Task: estimate the r2SCAN+rVV10 result for AgYBaS3 in C2/m, #12.
Answer: net spin moment 0.0 μ_B/atom

Q: What does a test of r2SCAN+rVV10's magnetic order (no splitting calculated) give for Nb4CsBr11 in Pmma, #51?
A: The HSE06 mean altermagnetic band splitting is 0.000 eV.

Task: estimate the r2SCAN+rVV10 fit to orders, Monte Carlo result for BeMnBaAs2 in P4/nmm, #129 (transition: Néel).
Answer: T_N from exchange constants fitted to spin-configuration energies 495 K

Task: estimate the DFT (r2SCAN) result for CrAuSe2 in P63/mmc, #194.
Answer: mean atomic volume 22 Å³ per atom